Simulation summary

Crystal, Case, Method, Remark, Quadrupole coupling C_Q of ⁷¹Ga [MHz], Field-gradient asymmetry η
underdense amorphous InGaZnO₄ of density 5.24 g/cm³, "Ga atom (bonded to 4 O at 1.82 to 1.89 Å), defect-free, quenched sample 5", DFT-r2SCAN, such values missed their lab check; a learned potential made the glass, 10.8, 0.35